Calculated properties

With r2SCAN+U, we obtain for O<sub>7</sub>V<sub>3</sub> (I4/mmm) a μ<sub>0M</sub> of 0.10 T and a spin polarisation P(E<sub>F</sub>) of 100 %.
With r2SCAN+U+rVV10, we obtain for Fr2VCl6 (I4/mmm) a μ<sub>0M</sub> of 0.043 T.
With r2SCAN, we obtain for B<sub>2</sub>Ce<sub>3</sub>Ni<sub>13</sub> (P6/mmm) a μ<sub>0M</sub> of 0.012 T and a spin polarisation P(E<sub>F</sub>) of 32 %.
Calculations on Ga<sub>3</sub>Ni<sub>12</sub>Zn (P4/mmm) with r2SCAN yield a μ<sub>0M</sub> of 0.28 T and a spin polarisation P(E<sub>F</sub>) of -58 %.
With r2SCAN+U, we obtain for Cr<sub>2</sub>O<sub>11</sub>P<sub>3</sub> (C2/c) a μ<sub>0M</sub> of 0.31 T.
Calculations on AlEuGdO<sub>4</sub> (I4mm) with r2SCAN yield a μ<sub>0M</sub> of 0.002 T and a spin polarisation P(E<sub>F</sub>) of -76 %.
Calculations on KIn2F8 (C2/m) with r2SCAN yield a μ<sub>0M</sub> of 0.081 T.
With r2SCAN+U, we obtain for Ni<sub>15</sub>O<sub>16</sub> (R-3m) a μ<sub>0M</sub> of 0.16 T and a spin polarisation P(E<sub>F</sub>) of 100 %.
With r2SCAN, we obtain for Ni6CuSn (P-6m2) a μ<sub>0M</sub> of 0.32 T and a spin polarisation P(E<sub>F</sub>) of -64 %.
Calculations on RbGd(SO<sub>4</sub>)<sub>2</sub>·H<sub>2</sub>O (P2<sub>1</sub>/c) with r2SCAN yield a μ<sub>0M</sub> of 0.42 T.
Calculations on Pu3SnC (Pm-3m) with r2SCAN yield a μ<sub>0M</sub> of 1.57 T and a spin polarisation P(E<sub>F</sub>) of 94 %.
With r2SCAN+rVV10, we obtain for Cl<sub>8</sub>Pu<sub>2</sub>U (C2/m) a μ<sub>0M</sub> of 0.35 T and a spin polarisation P(E<sub>F</sub>) of 100 %.